First-principles data

## Ti2MnCo (Fm-3m), neutral Ti-on-Mn antisite, 32-atom cell
DFT (PBEsol) results
average outward breathing displacement of the defect's nearest neighbours: 0.057 Å
maximum host-atom displacement Δr_max: 0.057 Å

## SnGe4SeTe4 (Cm), neutral Te vacancy (V_Te) (site 4 of 4), supercell of 30 atoms
rev-vdW-DF2 results
remark: doubtful: the result may have an error that comes from the set-up or the analysis
average outward breathing displacement of the defect's nearest neighbours: -0.323 Å

## NbMoS4 (P-6m2), neutral Nb vacancy (V_Nb), supercell of 24 atoms
PBE+D3(BJ) results
average outward breathing displacement of the defect's nearest neighbours: 0.027 Å
maximum host-atom displacement Δr_max: 0.059 Å

## hexagonal La2O3, neutral La vacancy (V_La), +2% biaxial strain in the (0001) plane, 30-atom supercell
DFT (PBE) results
average outward breathing displacement of the defect's nearest neighbours: 0.358 Å
maximum host-atom displacement Δr_max: 0.938 Å

## GaScN2 (P-4m2), neutral Ga vacancy, 32-atom cell
DFT (PBE) results
average outward breathing displacement of the defect's nearest neighbours: 0.384 Å
maximum host-atom displacement Δr_max: 0.395 Å

## Zn6S4SeTe (P3m1), neutral Te antisite on the Zn site (Te_Zn) (site 4 of 6), supercell of 36 atoms
DFT (PBEsol) results
average outward breathing displacement of the defect's nearest neighbours: 0.340 Å
maximum host-atom displacement Δr_max: 0.444 Å

## KH3F4 (R-3c), neutral K vacancy (V_K), supercell of 32 atoms
DFT (PBE) results
average outward breathing displacement of the defect's nearest neighbours: 0.156 Å
maximum host-atom displacement Δr_max: 0.442 Å

## HfTiGa4 (I-4m2), neutral Ga-on-Ti antisite, 24-atom cell
DFT (PBE) results
average outward breathing displacement of the defect's nearest neighbours: 0.007 Å
maximum host-atom displacement Δr_max: 0.119 Å